At the HSE06 on r2SCAN geometries level, a Ga atom (bonded to 4 O; 3.14 Å from the defect) at an O vacancy holding two H (charge 0; as two H on metals; the missing O was bonded to 1 In and 2 Ga; nearest metals Ga at 1.8 Å, In at 2.2 Å, Ga at 2.4 Å, Ga at 3.4 Å and Ga at 3.8 Å) in amorphous oxide with a metal composition of In:Ga:Zn = 2:3:1 (remark: such values missed their lab check; a learned potential made the glass) shows a ⁷¹Ga quadrupole coupling constant (C_Q) of 9.3 MHz.
According to LAK on r2SCAN geometries, a Ga atom (bonded to 5 O; 2.59 Å from the defect) at an O vacancy holding two H (charge +2; as one H on metal and a hydroxyl; the missing O was bonded to 3 Ga and 1 Zn; nearest metals Ga at 1.8 Å, Ga at 2.0 Å, Ga at 2.4 Å, Zn at 2.7 Å and Ga at 3.5 Å) in amorphous oxide with a metal composition of In:Ga:Zn = 1:4:1 (remark: such values missed their lab check; a learned potential made the glass; the sign means little, as η is near 1) has a ⁷¹Ga quadrupole coupling constant (C_Q) of -13.9 MHz.
According to LAK on r2SCAN geometries, a Ga atom (bonded to 4 O; 3.95 Å from the defect) at an O vacancy with one H 2.7 Å away (charge -1; as H on metal; the missing O was bonded to 1 In and 2 Zn; the metals nearest to the vacant site are Zn at 1.2 Å, Zn at 1.8 Å, In at 2.3 Å, Ga at 2.9 Å and Ga at 2.9 Å) in non-crystalline InGaZnO4 (remark: such values missed their lab check; a learned potential made the glass; metals trap two of the electrons, and in HSE06 such forms are almost never as stable as charge +1) has a ⁷¹Ga quadrupole coupling constant (C_Q) of 14.1 MHz.
At the LAK on r2SCAN geometries level, a Ga atom (bonded to 4 O; 3.54 Å from the defect) at an O vacancy with one H 3.4 Å away (charge +1; as H on metal; the missing O was bonded to 2 Ga and 1 Zn; the metals nearest to the vacant site are Ga at 1.7 Å, Ga at 2.0 Å, Zn at 2.1 Å, Ga at 3.3 Å and Zn at 3.4 Å) in amorphous Ga-Zn oxide (Ga:Zn = 2:1) (remark: such values missed their lab check; a learned potential made the glass) shows a ⁷¹Ga quadrupole coupling constant (C_Q) of -21.0 MHz.